Within LAK on r2SCAN geometries, an O atom (bonded to 3 In; 3.60 Å from the defect) at interstitial H (charge +1; as a hydroxyl; nearest metals In at 2.5 Å, In at 2.6 Å, In at 2.7 Å, In at 2.7 Å and In at 2.7 Å) in In2O3 in the amorphous state (remark: such values missed their lab check; a learned potential made the glass) is found to have a ¹⁷O quadrupole coupling C_Q (eQV_zz/h) of 4.39 MHz.
An O atom (bonded to 1 Ga and 3 Zn at 1.88 to 2.11 Å) in melt-quenched amorphous InGaZnO4 (quench rate 270 K/ps) (defect-free, quenched sample 8) was studied in r2SCAN with semicore states (remark: such values missed their lab check; a learned potential made the glass), where its ¹⁷O quadrupole coupling C_Q (eQV_zz/h) equals -1.66 MHz.
Within LAK on r2SCAN geometries, an O atom (bonded to 2 In and 1 Ga; 3.47 Å from the defect) at an O vacancy (charge 0; the missing O was bonded to 2 In, 1 Ga and 1 Zn; nearest metals In at 1.6 Å, In at 2.0 Å, Zn at 2.5 Å, Ga at 2.8 Å and Zn at 3.6 Å) in amorphous oxide with a metal composition of In:Ga:Zn = 5:1:3 (remark: such values missed their lab check; a learned potential made the glass) is found to have a ¹⁷O quadrupole coupling C_Q (eQV_zz/h) of 4.86 MHz.
An O atom (of a hydroxyl; neighbours Zn at 1.97 Å (which has 4 O), In at 2.11 Å (6 O); H at 0.984 Å; 0.98 Å from the defect) at interstitial H (charge +1; as a hydroxyl; nearest metals Zn at 2.5 Å, In at 2.7 Å, Zn at 2.8 Å, Ga at 3.0 Å and Zn at 3.0 Å) in amorphous oxide with a metal composition of In:Ga:Zn = 1:3:2 was studied in LAK on r2SCAN geometries (remark: such values missed their lab check; a learned potential made the glass), where its ¹⁷O quadrupole coupling C_Q (eQV_zz/h) equals -6.14 MHz and its ηQ equals 0.70.
Within DFT (r2SCAN), an O atom (bonded to 1 In, 2 Ga and 1 Zn; to 1 In, 1 Ga and 1 Zn without the defect; 2.62 Å from the defect) at interstitial H (charge -1; as a hydroxyl; nearest metals Ga at 2.4 Å, Zn at 2.4 Å, Ga at 2.6 Å, In at 2.8 Å and Zn at 2.9 Å) in amorphous oxide with a metal composition of In:Ga:Zn = 2:2:1 (remark: such values missed their lab check; a learned potential made the glass; it may ionize in a larger cell; metals trap two of the electrons, and in HSE06 such forms are almost never as stable as charge +1) is found to have a ¹⁷O quadrupole coupling C_Q (eQV_zz/h) of -3.09 MHz and a ηQ of 0.34.
An O atom (bonded to 2 In and 1 Ga; 3.14 Å from the defect) at an O vacancy (charge 0; the missing O was bonded to 3 In and 1 Zn; nearest metals In at 1.7 Å, In at 2.1 Å, Zn at 2.4 Å, In at 2.7 Å and Zn at 3.1 Å) in amorphous oxide with a metal composition of In:Ga:Zn = 4:2:3 was studied in HSE06 on r2SCAN geometries (remark: such values missed their lab check; a learned potential made the glass; it may ionize in a larger cell), where its ¹⁷O quadrupole coupling C_Q (eQV_zz/h) equals 4.52 MHz.
An O atom (bonded to 3 In and 1 Zn at 2.07 to 2.28 Å) in amorphous In-Ga-Zn oxide (In:Ga:Zn = 3:1:2) (defect-free, quenched sample 3) was studied in r2SCAN with semicore states (remark: such values missed their lab check; a learned potential made the glass), where its ¹⁷O quadrupole coupling C_Q (eQV_zz/h) equals 4.07 MHz.
An O atom (bonded to 1 In and 2 Ga; 3.37 Å from the defect) at an O vacancy (charge +2; the missing O was bonded to 4 Ga; nearest metals Ga at 2.2 Å, Ga at 2.2 Å, Ga at 2.5 Å, Ga at 2.7 Å and Ga at 3.5 Å) in amorphous In-Ga oxide (In:Ga = 1:5) was studied in HSE06 on r2SCAN geometries (remark: such values missed their lab check; a learned potential made the glass), where its ¹⁷O quadrupole coupling C_Q (eQV_zz/h) equals 7.19 MHz.
Within HSE06 on r2SCAN geometries, an O atom (bonded to 3 Ga; 3.74 Å from the defect) at interstitial H (charge +1; as a hydroxyl; nearest metals Ga at 2.3 Å, Zn at 2.5 Å, Ga at 2.5 Å, Ga at 2.5 Å and Zn at 2.8 Å) in amorphous oxide with a metal composition of In:Ga:Zn = 1:4:1 (remark: such values missed their lab check; a learned potential made the glass) is found to have a ¹⁷O quadrupole coupling C_Q (eQV_zz/h) of 4.30 MHz.
Within DFT (r2SCAN), an O atom (neighbours Ga at 1.84 Å (which has 4 O), Ga at 1.92 Å (4 O), In at 2.09 Å (5 O); 2.4 Å from the defect) at an O vacancy (charge +2; the missing O was bonded to 2 In and 1 Ga; nearest metals In at 2.2 Å, In at 2.2 Å, Ga at 2.3 Å, Ga at 3.5 Å and Ga at 3.5 Å) in amorphous In-Ga oxide (In:Ga = 1:1) (remark: such values missed their lab check; a learned potential made the glass) is found to have a ¹⁷O quadrupole coupling C_Q (eQV_zz/h) of 6.34 MHz and a ηQ of 0.36.
An O atom (bonded to 3 In and 1 Zn; 2.79 Å from the defect) at interstitial H (charge -1; as H on metal; nearest metals Zn at 1.7 Å, Zn at 1.7 Å, Ga at 2.8 Å, Zn at 3.0 Å and In at 3.1 Å) in amorphous oxide with a metal composition of In:Ga:Zn = 5:1:6 was studied in LAK on r2SCAN geometries (remark: such values missed their lab check; a learned potential made the glass; usually not the lowest form at this charge), where its ¹⁷O quadrupole coupling C_Q (eQV_zz/h) equals 1.21 MHz.